First-principles data

monoclinic lithium metavanadate in C2/c / DFT (r2SCAN) / ρ_calc: 3.03 g/cm3 / energy above the lowest-energy combination of other phases: -4 meV atom⁻¹ / cohesion energy: 5.48 eV per atom [experiment: density 3.0005 g/cm³ (monoclinic)]
Zr4SiTe2 in Pnma / DFT (r2SCAN) / ρ_calc: 6.95 g/cm3 / energy above the lowest-energy combination of other phases: 137 meV atom⁻¹ / cohesion energy: 5.39 eV per atom / N(E_F): 0.45 per eV per atom
wolframite-type NiMoO4 in P2/c / DFT (r2SCAN) / ρ_calc: 5.77 g/cm3 / energy above the lowest-energy combination of other phases: -69 meV atom⁻¹ / cohesion energy: 5.45 eV per atom
Al2Ca3P4 in C2/c / r²SCAN+rVV10 / ρ_calc: 2.49 g/cm3 / energy above the lowest-energy combination of other phases: -35 meV atom⁻¹ / cohesion energy: 4.34 eV per atom [experiment: density 2.474 g/cm³ (monoclinic, 200 K, calculated from X-ray cell)]
jeppeite (K2Ti6O13) in C2/m / DFT (r2SCAN) / ρ_calc: 3.57 g/cm3 / energy above the lowest-energy combination of other phases: -21 meV atom⁻¹ / cohesion energy: 6.38 eV per atom [experiment: density 3.3 g/cm³ (single crystal, 298 K)]
Zn3AgCa2 in Cm / r²SCAN+rVV10 / ρ_calc: 5.10 g/cm3 / energy above the lowest-energy combination of other phases: 1 meV atom⁻¹ / cohesion energy: 2.40 eV per atom / N(E_F): 0.54 per eV per atom
Al31AgV64C32 in P-6m2 / DFT (r2SCAN) / ρ_calc: 5.02 g/cm3 / energy above the lowest-energy combination of other phases: 7 meV atom⁻¹ / cohesion energy: 5.71 eV per atom / N(E_F): 0.59 per eV per atom
ZnNi3La2 in R-3m / revTPSS / ρ_calc: 8.57 g/cm3 / N(E_F): 0.89 per eV per atom
SrGaN in P21/m, no spin / DFT (r2SCAN) / ρ_calc: 4.95 g/cm3 / cohesion energy: 3.86 eV per atom / N(E_F): 0.171 per eV per atom
2H-CuFeO2 in P63/mmc / r²SCAN+U / ρ_calc: 5.48 g/cm3 / energy above the lowest-energy combination of other phases: 7 meV atom⁻¹ [experiment: CuFeO2 (delafossite, R-3m): density 5.41 g/cm³ (natural mineral)]
Ga16MnBi7S32 in I4 / DFT (r2SCAN) / ρ_calc: 4.42 g/cm3 / energy above the lowest-energy combination of other phases: 25 meV atom⁻¹ / cohesion energy: 3.56 eV per atom
ZnBa2 in I4/mmm / vdW-DF3-opt2 / ρ_calc: 4.59 g/cm3 / energy above the lowest-energy combination of other phases: -11 meV atom⁻¹ / N(E_F): 1.16 per eV per atom
W3NbTa6 in P21/m / DFT (r2SCAN) / ρ_calc: 16.62 g/cm3 / energy above the lowest-energy combination of other phases: 16 meV atom⁻¹ / cohesion energy: 7.86 eV per atom / N(E_F): 0.95 per eV per atom
CuCo6Ti5 in P-3m1 / DFT (r2SCAN) / ρ_calc: 7.10 g/cm3 / energy above the lowest-energy combination of other phases: 24 meV atom⁻¹ / cohesion energy: 4.96 eV per atom / N(E_F): 0.48 per eV per atom
Sr2Ti2O5 in P4/mmm / DFT (r2SCAN) / ρ_calc: 4.96 g/cm3 / energy above the lowest-energy combination of other phases: 61 meV atom⁻¹ / cohesion energy: 6.20 eV per atom / N(E_F): 0.19 per eV per atom
SnZr3N in Cmcm / DFT (r2SCAN) / ρ_calc: 7.35 g/cm3 / energy above the lowest-energy combination of other phases: -7 meV atom⁻¹ / cohesion energy: 6.17 eV per atom / N(E_F): 0.39 per eV per atom